Simulation summary

We ran r2SCAN on Zr6In5Ga (Immm) and found that its average QTAIM atomic volume of Zr is 18.1 Å^3, its average QTAIM atomic volume of In is 25.2 Å^3 and its average QTAIM atomic volume of Ga is 22.4 Å^3.
We ran r²SCAN+rVV10 on Ba2LaAl2P4 (C2/m) and found that its bare Drude plasma energy is 2.35 eV, its unscreened plasma energy (minimum over polarisation directions) is 1.36 eV, its ħω of the lowest plasmon is 12.50 eV, its solar absorptance at zero transmittance is 69 %, its light transmittance τ_v of a 10 nm layer is 56 % and its hyperbolic spectral bandwidth Δ(ħω) is 0.00 eV.
When YSc3Se4 (Cmmm) is calculated with r2SCAN, the wavelength of the reflectance dip is 420 nm and the dip reflectivity R_dip is 6 %.
When Zr3Ru2Ir (P4/mmm) is calculated with r2SCAN, the optical reflectivity R at 450 nm is 46 %, the optical reflectivity R at 550 nm is 46 %, the optical reflectivity R at 633 nm is 50 % and the optical reflectivity R at 650 nm is 52 %.
When Sr2MnCrN4 (Pmmn) is calculated with r²SCAN+SOC, the magnetocrystalline anisotropy constant is 0.13 MJ/m³ and the magneto-crystalline anisotropy energy E_MCA is 0.099 meV per magnetic atom.
When IrSe2F (C2/m) is calculated with r²SCAN+SOC, the VB spin splitting is 0.00 meV, the valence-band spin-splitting coefficient α is 0.00 eV Å, the energy separation of the spin-split conduction bands is 0.00 meV and the k-linear conduction-band spin-splitting coefficient is 0.00 eV Å.
When TiSn2 (Fddd) is calculated with r2SCAN, the bare Drude plasma energy is 3.40 eV, the unscreened plasma energy (minimum over polarisation directions) is 2.69 eV, the ħω of the lowest plasmon is 14.96 eV, the solar absorptance at zero transmittance is 42 %, the light transmittance τ_v of a 10 nm layer is 23 % and the hyperbolic spectral bandwidth Δ(ħω) is 0.00 eV.
We ran r2SCAN on Zr2CoCuZn (P21/m) and found that its Drude plasma frequency is 2.23 eV, its RMS Fermi velocity is 2.12 ×10⁵ m/s, its product of electrical resistivity ρ and carrier mean free path λ is 23.5 ×10⁻¹⁶ Ω m², its ħω_p,min is 1.86 eV, its max. plasma freq. is 2.39 eV and its resistivity–mean free path product along the best axis is 20.5 ×10⁻¹⁶ Ω m².
We ran HSE06 on LiAcO2 (Cmcm) and found that its computed minimum vertical gap between the valence and conduction bands is 4.19 eV, its bandgap calculated with spin–orbit coupling (SOC) is 3.91 eV and its computed minimum direct band gap with spin-orbit coupling is 4.16 eV.
When Y8NiSn2 (C2/m) is calculated with r2SCAN, the number of 4d electrons per yttrium atom in filled states is 2.1, the band center ε_4d − E_F of occupied Y states is -1.37 eV, the number of 3d electrons per nickel atom in filled states is 8.8, the band center ε_3d − E_F of occupied Ni states is -2.08 eV, the number of 5s electrons per tin atom in filled states is 1.3 and the band center ε_5s − E_F of occupied Sn states is -7.66 eV.
We ran r2SCAN on V2Ni3Rh3 (Pmmm) and found that its principal component of the electric field gradient at the vanadium site is 0.62 ×10²¹ V/m², its V quadrupolar asymmetry parameter η_Q is 0.91, its modulus of the vanadium nuclear quadrupole coupling e²Qq/h is 0.776 MHz and its highest-frequency V NQR line is 0.152 MHz.
We ran r²SCAN+U on NiNb2O6 (Pbcn) and found that its single-crystal elastic constant C44 is 80.5 GPa, its single-crystal elastic constant C55 is 96.1 GPa and its single-crystal elastic constant C66 is 74.1 GPa.
We ran r2SCAN on Li2Mg2PdAuGa2 (P-4m2) and found that its bare Drude plasma energy is 7.25 eV, its unscreened plasma energy (minimum over polarisation directions) is 7.02 eV, its ħω of the lowest plasmon is 2.44 eV, its width of the transparent region above the plasmon frequency is 0.00 eV, its plasmonic quality factor −ε_1/ε_2 at 633 nm is 3.8 and its solar absorptance at zero transmittance is 24 %.
When Li2PuSe3 (C2/m) is calculated with r2SCAN, the avg. Bader charge (Li) is 0.91 e, the avg. Bader charge (Pu) is 1.83 e and the avg. Bader charge (Se) is -1.21 e.
When SrMnO3 (C2/m) is calculated with r²SCAN+U, the formation enthalpy is -2.51 eV atom⁻¹.
When KNaPa2O6 (R3) is calculated with r²SCAN+SOC, the VB spin splitting is 110 meV, the valence-band spin-splitting coefficient α is 0.69 eV Å, the energy separation of the spin-split conduction bands is 18 meV and the k-linear conduction-band spin-splitting coefficient is 0.11 eV Å.
Measurements on Cr3O4 (phase not stated) find a formation enthalpy of -1417.5 kJ/mol (298 K). We ran r²SCAN+U on Cr3O4 (I41/amd) and found that its formation enthalpy is -2.18 eV atom⁻¹.
When Ga2(SeO4)3 (R-3) is calculated with r2SCAN, the m* of holes parallel to the (001) plane is 13 mₑ and the c-axis hole effective mass is 7.9 mₑ.
When ScZr3N (P21/c) is calculated with r2SCAN, the Fermi-level DOS projected onto Sc 3d orbitals (per eV per Sc atom) is 0.95, the Fermi-level DOS projected onto Zr 4d orbitals (per eV per Zr atom) is 0.92 and the Fermi-level DOS projected onto N 2p orbitals (per eV per N atom) is 0.11.
We ran r²SCAN+rVV10 shifted to the HSE06 gap on C14H8Se2 (P21/c) and found that its long-wavelength refractive index is 2.05, its electronic dielectric constant is 4.22, its refractive index at 589 nm is 2.19, its birefringence in the long-wavelength limit is 0.584, its birefringence (λ = 589 nm) is 0.734 and its Abbe number (ν_d) is 8.6.
We ran r²SCAN shifted to the HSE06 gap on CsRb2IrH6 (Fm-3m) and found that its energy at which direct absorption first reaches 10 per micrometre is 5.02 eV, its α_dir(589 nm) is 0.00 per μm and its photovoltaic efficiency limit of a 0.5 μm film from direct optical transitions is 0.0 %.
When CuSnSbS4 (Imma) is calculated with r2SCAN, the closest Cu–S contact distance is 2.29 Å, the closest Sn–S contact distance is 2.59 Å and the closest Sb–S contact distance is 2.72 Å.
We ran r²SCAN+rVV10 on C23H38N2O (C2) and found that its closest C–H contact distance is 1.09 Å, its closest C–O contact distance is 1.23 Å, its closest C–N contact distance is 1.38 Å and its d_NN(C–C) is 1.51 Å.
We ran r2SCAN on Sc6Sn2Sb (P-62m) and found that its electronic density of states N(E_F) with SO coupling is 0.77 per eV per atom.